Calculated properties

| crystal | case | theory | remark | result |
|---|---|---|---|---|
| thermal ALD of Mo on Mo(110) from MoH2Cp2, then O2, then CH3OH | doses: 10 Pa for 2 s then 100 Pa for 10 s then 100 Pa for 10 s, with 5 s purges | a mean-field microkinetic model on optB88-vdW//rev-vdW-DF2 (worse than guessing on published processes) | this model missed its lab check; the model has no sink for the precursor's carbon, so any that stays limits growth; saturation is unsure, as dense layers rebuild the surface; self-limited growth, with solid MoO2 favoured | net areal density of Mo atoms added per cycle at 200 °C 1.2 atoms/nm²; net areal density of Mo atoms added per cycle at 300 °C 0.23 atoms/nm² |
| thermal ALD of MoSi₂ on Si-terminated tetragonal MoSi₂(112) using Mo(PF₃)₆ and then SiH₃Cl | doses: 10 Pa for 2 s then 100 Pa for 10 s, with 5 s purges | a mean-field microkinetic model on optB88-vdW//rev-vdW-DF2 (worse than guessing on published processes) | this model missed its lab check; saturation is unsure, as dense layers rebuild the surface; no growth of MoSi2; that may be false, as this functional puts deposition too far uphill | net areal density of Mo atoms added per cycle at 100 °C 0.00 atoms/nm²; net areal density of Si atoms added per cycle at 100 °C 0.00 atoms/nm²; net areal density of Mo atoms added per cycle at 300 °C 0.00 atoms/nm²; net areal density of Si atoms added per cycle at 300 °C 0.00 atoms/nm²; net areal density of Mo atoms added per cycle at 400 °C 0.00 atoms/nm²; net areal density of Si atoms added per cycle at 400 °C 0.00 atoms/nm² |
| thermal ALD, film: Mo₃Si, starting surface: Mo₃Si(110), Si-terminated, pulse sequence: MoCl₅, Si₂Cl₆, H₂ | doses: 10 Pa for 2 s then 100 Pa for 10 s then 100 Pa for 10 s, with 5 s purges | a mean-field microkinetic model on r2SCAN+rVV10//rev-vdW-DF2 (worse than guessing on published processes) | this model missed its lab check; some by-products' volatility is assumed; no growth of Mo3Si; that may be false, as this functional puts deposition too far uphill | net areal density of Mo atoms added per cycle at 100 °C 0.00 atoms/nm²; net areal density of Si atoms added per cycle at 100 °C 0.00 atoms/nm² |